First-principles data

Ir_i in amorphous Sc2O3, total cell charge 0, mean over cells of the lowest-energy site | r²SCAN (remark: this method missed its lab check; a learned potential made the glass) | distance between Ir and the closest atom 1.98 Å
Al (Fm-3m, cubic), substitutional Ir (Al site) at the 1/2⟨110⟩ dislocation of 60° character, 1/2⟨110⟩(111) slip system, dislocation line along ⟨110⟩, one defect every 8.5 Å along the dislocation | PBEsol | shortest interatomic distance to Ir in the bulk crystal 2.76 Å | net charge on the iridium atom from Löwdin population analysis, in the bulk 0.28 e
Ir_i in amorphous MgAl2O4, total cell charge +1, mean over cells of the lowest-energy site | r²SCAN (remark: this method missed its lab check; a learned potential made the glass) | distance between Ir and the closest atom 2.04 Å